| formula | system | method | remark | result |
|---|---|---|---|---|
| gaseous Si(OMe)3(OAc) | name: (acetato)trimethoxysilane | B2GP-PLYP-D3(BJ)//ωB97X-D3(BJ) | not checked against measurements | vertical IE 10.48 eV; IP_ad 9.43 eV |
| gaseous Nb(SH)5 | name: pentakis(sulfanyl)niobium | ωB97M-V//ωB97X-D3(BJ) | not checked against measurements | vertical IE 9.09 eV; adiabatic ionisation energy to the rearranged cation 8.16 eV; EA (vertical) 2.37 eV; EA_adiab 3.17 eV; VDE of the anion 3.51 eV |
| gaseous HfCl(NMe2) | name: chloro(dimethylamido)hafnium | B2GP-PLYP-D3(BJ)//ωB97X-D3(BJ) | not checked against measurements; the spin-orbit correction may lower a closed shell slightly too much | vertical IE 6.76 eV; IP_ad 6.48 eV; EA (vertical) 0.40 eV; EA_adiab 0.56 eV |
| gaseous InCl2(OCH2CF3) | name: dichloro(2,2,2-trifluoroethoxo)indium | r²SCAN-D4//ωB97X-D3(BJ) | not checked against measurements | vertical IE 10.34 eV; IP_ad 9.69 eV; EA (vertical) 0.82 eV; EA_adiab 2.47 eV; VDE of the anion 3.50 eV |
| gaseous TaF4(NHtBu) | name: (tert-butylamido)tetrafluorotantalum | r²SCAN-D4//ωB97X-D3(BJ) | not checked against measurements | vertical IE 9.73 eV; EA (vertical) 0.38 eV; EA_adiab 0.66 eV; VDE of the anion 1.34 eV |
| gaseous NClBr2 | name: dibromochloroamine | B2GP-PLYP-D3(BJ)//ωB97X-D3(BJ) | - | vertical IE 9.88 eV |
| gaseous GeI2 | name: diiodogermylene | ωB97M-V//ωB97X-D3(BJ) | - | vertical IE 8.99 eV |
| gaseous SnEtCl2 | name: dichloro(ethyl)tin | r²SCAN-D4//ωB97X-D3(BJ) | not checked against measurements | vertical IE 8.46 eV; IP_ad 7.74 eV; EA (vertical) 2.26 eV; EA_adiab 2.92 eV; VDE of the anion 3.23 eV |
| gaseous TaPhF4 | name: tetrafluoro(phenyl)tantalum | B2GP-PLYP-D3(BJ)//ωB97X-D3(BJ) | not checked against measurements | vertical IE 9.78 eV; IP_ad 9.36 eV; EA (vertical) 0.65 eV; EA_adiab 1.08 eV; VDE of the anion 1.46 eV |
| gaseous PH2(NEt2) | name: (diethylamino)phosphine | r²SCAN-D4//ωB97X-D3(BJ) | not checked against measurements | vertical IE 8.21 eV; IP_ad 7.34 eV |
| gaseous IrCp(CO)2 | name: dicarbonyl(cyclopentadienyl)iridium | PBE0-D3(BJ)//ωB97X-D3(BJ) | not checked against measurements | vertical IE 7.66 eV; IP_ad 7.45 eV; EA_adiab 0.25 eV; VDE of the anion 1.31 eV |
| gaseous GeMeI2 | name: diiodo(methyl)germanium | B2GP-PLYP-D3(BJ)//ωB97X-D3(BJ) | not checked against measurements | vertical IE 7.91 eV; IP_ad 7.13 eV; EA_adiab 3.01 eV |